At the PET-OMAD-S (machine-learned potential) level, marcasite iron disulfide shows a directionally averaged lattice thermal conductivity κL at 300 K of 64.93 W/(m·K) and a mean phonon thermal conductivity κph at 300 K, excluding phonon-isotope scattering of 69.49 W/(m·K). Experimentally, FeS2 (Pa-3) has a thermal conductivity of 38 W/(m K) (273 K).
At the PET-OMat-S+D3(BJ) (machine-learned potential) level, ScCuS2 in P3m1 ([0001] axis strained uniaxially by +0.8%) shows a directionally averaged lattice thermal conductivity κL at 300 K of 4.853 W/(m·K), a phonon thermal conductivity perpendicular to the c-axis at 300 K of 5.367 W/(m·K), a κL,c(300 K) of 3.825 W/(m·K) and a mean phonon thermal conductivity κph at 300 K, excluding phonon-isotope scattering of 4.877 W/(m·K).
At the DFT-PBEsol level, zinc blende aluminum phosphide shows a directionally averaged lattice thermal conductivity κL at 300 K of 84.42 W/(m·K) and a mean phonon thermal conductivity κph at 300 K, excluding phonon-isotope scattering of 84.42 W/(m·K). In the lab, it shows a thermal conductivity of 0.9 W/(cm K) (zincblende).
At the PET-MAD-S 1.6+D3(BJ) (machine-learned potential) level, B3N2As in I-4m2 shows a directionally averaged lattice thermal conductivity κL at 300 K of 58.52 W/(m·K), a phonon thermal conductivity perpendicular to the c-axis at 300 K of 72.03 W/(m·K) and a mean phonon thermal conductivity κph at 300 K, excluding phonon-isotope scattering of 60.71 W/(m·K).
According to DFT-PBEsol, ordered Al0.75In0.25P in P-43m has a directionally averaged lattice thermal conductivity κL at 300 K of 29.50 W/(m·K) and a mean phonon thermal conductivity κph at 300 K, excluding phonon-isotope scattering of 29.58 W/(m·K).
At the PET-OMAD-S+D3(BJ) (machine-learned potential) level, beta-cristobalite silica in I-42d ([001] axis strained uniaxially by +1%) shows a directionally averaged lattice thermal conductivity κL at 300 K of 14.35 W/(m·K), a phonon thermal conductivity perpendicular to the c-axis at 300 K of 14.82 W/(m·K), a κL,c(300 K) of 13.41 W/(m·K) and a mean phonon thermal conductivity κph at 300 K, excluding phonon-isotope scattering of 14.37 W/(m·K). Measurements on unstrained SiO2 (amorphous, fused quartz glass) find a thermal conductivity of 1.4 W/(m K). Measurements on unstrained SiO2 (hexagonal) find a thermal conductivity of 6.8 W/(m K) (in the basal plane, 298 K). Measurements on unstrained SiO2 (quartz, P3121) find a thermal conductivity of 10 W/(m K) (single crystal, along c, 300 K).
At the PET-OMat-S (machine-learned potential) level, wurtzite aluminum nitride ((0001) in-plane biaxial strain of +2%) shows a directionally averaged lattice thermal conductivity κL at 300 K of 213.1 W/(m·K), a phonon thermal conductivity perpendicular to the c-axis at 300 K of 217.7 W/(m·K), a κL,c(300 K) of 203.8 W/(m·K) and a mean phonon thermal conductivity κph at 300 K, excluding phonon-isotope scattering of 213.2 W/(m·K). Experimentally, unstrained AlN (P63mc) has a thermal conductivity of 170 W/(m K) (packaging ceramic) and a thermal conductivity of 180 W/(m K) (ceramic, sintered). Experimentally, unstrained AlN (wurtzite, P63mc) has a thermal conductivity of 180 W/(m K) (ceramic).
At the PET-OMat-S (machine-learned potential) level, minrecordite CaZnC2O6 shows a directionally averaged lattice thermal conductivity κL at 300 K of 3.071 W/(m·K), a phonon thermal conductivity perpendicular to the c-axis at 300 K of 3.216 W/(m·K), a κL,c(300 K) of 2.780 W/(m·K) and a mean phonon thermal conductivity κph at 300 K, excluding phonon-isotope scattering of 3.093 W/(m·K).
According to PET-OMAD-S+D3(BJ) (machine-learned potential), B2AsSb in P-4m2 (-0.75% biaxial strain in the (001) plane) has a directionally averaged lattice thermal conductivity κL at 300 K of 183.6 W/(m·K), a phonon thermal conductivity perpendicular to the c-axis at 300 K of 204.3 W/(m·K), a κL,c(300 K) of 142.2 W/(m·K) and a mean phonon thermal conductivity κph at 300 K, excluding phonon-isotope scattering of 206.2 W/(m·K).
At the PET-OMat-S (machine-learned potential) level, beta-lutetium borate shows a directionally averaged lattice thermal conductivity κL at 300 K of 8.200 W/(m·K), a phonon thermal conductivity perpendicular to the c-axis at 300 K of 7.838 W/(m·K), a κL,c(300 K) of 8.925 W/(m·K) and a mean phonon thermal conductivity κph at 300 K, excluding phonon-isotope scattering of 8.311 W/(m·K).
At the PET-OMat-S (machine-learned potential) level, zinc blende boron nitride shows a directionally averaged lattice thermal conductivity κL at 300 K of 747.7 W/(m·K) and a mean phonon thermal conductivity κph at 300 K, excluding phonon-isotope scattering of 1549 W/(m·K). Experimentally, BN (F-43m) has a thermal conductivity of 7.6 W/(cm K) (zincblende, 298 K).
According to PET-MAD-S 1.6 (machine-learned potential), GaAl2P3 in I-4m2 has a directionally averaged lattice thermal conductivity κL at 300 K of 46.69 W/(m·K), a phonon thermal conductivity perpendicular to the c-axis at 300 K of 53.32 W/(m·K) and a mean phonon thermal conductivity κph at 300 K, excluding phonon-isotope scattering of 47.72 W/(m·K).